DFT results

Within r2SCAN, As substituting for Ge (site 7 of 7) in Pt5Ni3Ge7Si (space group Pm) (1 in 21) is found to have a substitution energy E_sub of 0.3 eV.
Li substituting for Si in Ru2Si (space group Pnma) (1 in 8) was studied in PBEsol, where its substitution energy E_sub equals 2.7 eV.
Se_As (site 4 of 4) in In₂Ga₃AlAs₆ (space group Pmm2) (1 in 12) was studied in WC (remark: doubtful: it includes the strain energy of another functional's geometry), where its substitution energy E_sub equals -0.1 eV.
O substituting for N (site 3 of 5) in Hf3Zr3CN5 (space group Pmm2) (1 in 10) was studied in HSE06, where its substitution energy E_sub equals -1.4 eV.